Calculated properties

[HSE06] wurtzite ZnO (space group P63mc), vanadium (V, which isn't a vacancy) on Zn's site, charge +2, spin 1/2, about Cs symmetry, nucleus: Zn with 4 O at 1.94 to 2.10 Å, 3.28 Å from the atom with the most spin, mean of 4 alike (remark: the isotropic part lacks core polarization): isotropic part of the zinc-67 hyperfine coupling = 4.24 MHz, ⁶⁷Zn anisotropic hyperfine constant b (A∥ = a + 2b) = 0.32 MHz
[PBEsol on HSE06 geometries] InGaZnO4 (IGZO) (space group P2/m), Al_{Zn}-Va_{Zn} complex, Ga and Zn ordered in rows, charge 0, spin 1/2, about C1 symmetry, nucleus: Zn with 4 O at 1.97 to 2.00 Å, 2.0 Å from the atom with the most spin (remark: this charge is never the stable one; the isotropic part lacks core polarization): isotropic part of the zinc-67 hyperfine coupling = -13.9 MHz, ⁶⁷Zn anisotropic hyperfine constant b (A∥ = a + 2b) = -1.50 MHz